formula, system, functional, remark, result
a-Al2O3 with an OH site density of 7.2 sites/nm², "reaction O-H* + AlMe2(OiPr) → O-AlMe(OiPr)* + CH4 (AlMe2(OiPr) = isopropoxodimethylaluminium), A = 1.11 nm², P = 10 Pa", transition-state theory on HSE06-D3(BJ)//r2SCAN+rVV10, r2SCAN+rVV10 missed its lab check on sticking probabilities; includes a surface proton's move; one patch of a glass that a learned potential made; the slab has a lower form; with estimated vibrations, "log10 of the net rate per site in s⁻¹, ignoring competing reactions (150 °C) 4.1; log10 of the net rate per site in s⁻¹, ignoring competing reactions (250 °C) 4.3; log10 of the net rate per site in s⁻¹, ignoring competing reactions (350 °C) 4.3; log10 of the net rate per site in s⁻¹, ignoring competing reactions (450 °C) 4.3"
a-HfO2 with an OH site density of 6.7 sites/nm², "reaction Ru(tmm)(CO)3 → Ru(tmm)(CO)2* + CO (Ru(tmm)(CO)3 = tricarbonyl(trimethylenemethane)ruthenium) at a full inhibitor layer of bis(dimethylamino)dimethylsilane (bound by SiMe2(NMe2)2 + H* → SiC4H12N* + C2H7N; 1.7 per nm²), less one molecule per cell,, A = 1.19 nm², P = 10 Pa", transition-state theory on HSE06-D3(BJ)//r2SCAN+rVV10, not checked against measurements; a spectator ligand has slipped on or left its metal; one patch of a glass that a learned potential made; with estimated vibrations, "log10 of the net rate per site in s⁻¹, ignoring competing reactions (150 °C) -9.0; log10 of the net rate per site in s⁻¹, ignoring competing reactions (250 °C) -7.2; log10 of the net rate per site in s⁻¹, ignoring competing reactions (350 °C) -6.0"
clean W(110) surface, "reaction HfCp2Cl2 → C10H9Cl2Hf* + H* (by C-H scission; HfCp2Cl2 = dichlorobis(cyclopentadienyl)hafnium) at a full inhibitor layer of aniline (bound by aniline → C6H6N* + ½ H2; 2.0 per nm²), A = 1.48 nm², P = 10 Pa", transition-state theory on r2SCAN+rVV10, not checked against measurements; assumes that the H is carried off; with estimated vibrations, "log10 of the net rate per site in s⁻¹, ignoring competing reactions (150 °C) 4.1; log10 of the net rate per site in s⁻¹, ignoring competing reactions (250 °C) 3.8; log10 of the net rate per site in s⁻¹, ignoring competing reactions (350 °C) 3.1"
clean TiN(100), "reaction Ru(PhEt)(Et-chd) → Ru(PhEt)* + Et-chd* (Ru(PhEt)(Et-chd) = (1-ethyl-1,4-cyclohexadiene)(ethylbenzene)ruthenium) at a full inhibitor layer of pyridine (bound by pyridine → C5H4N* + ½ H2; 4.5 per nm²), A = 1.78 nm², P = 10 Pa", transition-state theory on rev-vdW-DF2//r2SCAN+rVV10, "not checked against measurements; a structure isn't fully relaxed; a surface atom is drawn up, over an unknown barrier; from a constrained structure, not a true saddle; its electronic state is in doubt; the final products' energy is unknown; with estimated vibrations", "log10 of the net rate per site in s⁻¹, ignoring competing reactions (150 °C) -80.7; log10 of the net rate per site in s⁻¹, ignoring competing reactions (250 °C) -65.5; log10 of the net rate per site in s⁻¹, ignoring competing reactions (350 °C) -55.2"
amorphous Si3N4 with 4.3×10¹⁴ cm⁻² NH2 and 4.3×10¹⁴ cm⁻² NH, "reaction [C5H7O2]* + Ru(PhEt)(Et-chd) → [C5H7O2]Ru(PhEt)* + Et-chd (Ru(PhEt)(Et-chd) = (1-ethyl-1,4-cyclohexadiene)(ethylbenzene)ruthenium) at a full inhibitor layer of acetylacetone (enol) (bound by Hacac + NH2* → C5H7O2* + NH3; 3.4 per nm²), A = 1.16 nm², P = 10 Pa", transition-state theory on r2SCAN+rVV10, "not checked against measurements; crowded by its periodic images; from a constrained structure, not a true saddle; its edge-sharing tetrahedra may be unusually reactive; one patch of a glass that a learned potential made; the products lie above the transition state; the slab has a lower form; with estimated vibrations", "log10 of the net rate per site in s⁻¹, ignoring competing reactions (150 °C) -25.4; log10 of the net rate per site in s⁻¹, ignoring competing reactions (250 °C) -20.5; log10 of the net rate per site in s⁻¹, ignoring competing reactions (350 °C) -17.2"
clean Ru(0001) surface, "reaction RuCpEt(CO)2 → C9H9O2Ru* + H* (by C-H scission; RuCpEt(CO)2 = dicarbonyl(cyclopentadienyl)(ethyl)ruthenium) at a full inhibitor layer of bis(dimethylamino)dimethylsilane (bound by SiMe2(NMe2)2 → SiC6H17N2* + ½ H2; 1.9 per nm²), A = 1.57 nm², P = 10 Pa", transition-state theory on r2SCAN+rVV10, "not checked against measurements; an unconfirmed saddle; assumes that the H is carried off; the inhibitors move aside, over an unknown barrier; with estimated vibrations", "log10 of the net rate per site in s⁻¹, ignoring competing reactions (150 °C) -5.0; log10 of the net rate per site in s⁻¹, ignoring competing reactions (250 °C) -4.6; log10 of the net rate per site in s⁻¹, ignoring competing reactions (350 °C) -4.4"
bare Mo(110), "reaction Ru(EtCp)2 → C14H17Ru* + H* (by C-H scission; Ru(EtCp)2 = bis(ethylcyclopentadienyl)ruthenium) at a full inhibitor layer of butylphosphonic acid (bound by BuPO3H2 → PC4H10O3* + ½ H2; 5.9 per nm²), 1.54 nm² cell, gas at 10 Pa", transition-state theory on optB88-vdW//r2SCAN+rVV10, "not checked against measurements; a surface atom is drawn up, over an unknown barrier; an inhibitor lifts off the surface, over an unknown barrier; from a constrained structure, not a true saddle; includes a rearrangement of the surface; its electronic state is in doubt; the final products' energy is unknown; the inhibitors move aside, over an unknown barrier; with estimated vibrations", "log10 of the net rate per site in s⁻¹, ignoring competing reactions (150 °C) -98.6; log10 of the net rate per site in s⁻¹, ignoring competing reactions (250 °C) -80.1; log10 of the net rate per site in s⁻¹, ignoring competing reactions (350 °C) -67.4"
"Si(110), with one H on each top Si atom", "reaction Si-H* + aniline → Si-NHPh* + H2, 1.25 nm² cell, gas at 10 Pa", transition-state theory on HSE06-D3(BJ)//r2SCAN+rVV10, r2SCAN+rVV10 missed its lab check on sticking probabilities; with estimated vibrations, "log10 of the net rate per site in s⁻¹, ignoring competing reactions (150 °C) -19.8; log10 of the net rate per site in s⁻¹, ignoring competing reactions (250 °C) -16.2; log10 of the net rate per site in s⁻¹, ignoring competing reactions (350 °C) -13.7; log10 of the net rate per site in s⁻¹, ignoring competing reactions (450 °C) -11.9"